First-principles data

According to r²SCAN+rVV10, the band of the symmetric Ru-C stretch of C bonded to O and Ru (one mode per cell) at the reacting site before the step O-Ru(C5H5)(CO)2* + H2O → O-Ru(OH)(CO)2* + CpH (earlier: RuCpEt(CO)2 binds at O-H and loses Et as C2H6) on α-cristobalite SiO2(101) with 4.9 single silanols per nm² (1.6 nm² cell) has a mean length of the stretching bonds of 1.868 Å and a Cartesian force constant between the bond's two atoms (along the bond) of 12.2 eV/Å².